First-principles data

1. maslovite (PtBiTe): r²SCAN+rVV10 density 11.80 g/cm³, energy above competing phases -14 meV/atom, cohesive energy 4.09 eV/atom, states at Fermi level 0.46 per eV per atom [measured: PtBiTe (maslovite, Pa-3): density 11.81 g/cm³ (calculated from X-ray cell)]
2. SiTe [R3m]: r²SCAN+rVV10 density 5.20 g/cm³, energy above competing phases 317 meV/atom, cohesive energy 3.41 eV/atom
3. Pb3CrO6 [Cmc21]: DFT-PBEsol density 7.53 g/cm³, energy above competing phases 9 meV/atom
4. Cu3Ba2O5 [Cmmm]: r²SCAN+U density 6.04 g/cm³, energy above competing phases 31 meV/atom
5. Sr2PdGa [R3m]: r²SCAN+rVV10 density 4.38 g/cm³, energy above competing phases 23 meV/atom, cohesive energy 3.38 eV/atom, states at Fermi level 0.88 per eV per atom
6. TiRb4O4 [P-1]: DFT-r2SCAN density 3.91 g/cm³, energy above competing phases -46 meV/atom, cohesive energy 4.33 eV/atom
7. V3ScO9 [C2/c]: r²SCAN+U density 2.65 g/cm³, energy above competing phases -2 meV/atom
8. Ga2Cd4HgSe8 [I-4m2]: r²SCAN+rVV10 density 5.82 g/cm³, energy above competing phases 26 meV/atom, cohesive energy 2.88 eV/atom
9. Hg3BeSe4 [I-42m]: r²SCAN+rVV10 density 7.58 g/cm³, energy above competing phases 38 meV/atom, cohesive energy 2.49 eV/atom
10. SrRh2P2 [I4/mmm]: DFT-r2SCAN density 6.40 g/cm³, energy above competing phases 50 meV/atom, cohesive energy 4.94 eV/atom, states at Fermi level 0.56 per eV per atom
11. VTi2O5 [Cmcm]: r²SCAN+U density 4.05 g/cm³, energy above competing phases 31 meV/atom, states at Fermi level 0.13 per eV per atom
12. In14GaSn [P4/mmm]: DFT-r2SCAN density 7.20 g/cm³, cohesive energy 2.45 eV/atom, states at Fermi level 0.45 per eV per atom
13. MoPd7 [C2/m]: DFT-r2SCAN density 11.76 g/cm³, energy above competing phases 15 meV/atom, cohesive energy 4.37 eV/atom, states at Fermi level 0.88 per eV per atom
14. Ag2SiO3 [P212121]: DFT-PBEsol density 6.13 g/cm³, energy above competing phases 54 meV/atom [measured: density 6070 kg/m³ (orthorhombic)]
15. In3Sr4 [C2/c]: DFT-r2SCAN density 4.23 g/cm³, energy above competing phases 55 meV/atom, cohesive energy 2.51 eV/atom, states at Fermi level 0.56 per eV per atom
16. Sb2AsS2 [C2/m]: r²SCAN+rVV10 density 5.18 g/cm³, energy above competing phases -9 meV/atom, cohesive energy 3.19 eV/atom [measured: density 5.21 g/cm³ (paakkonenite)]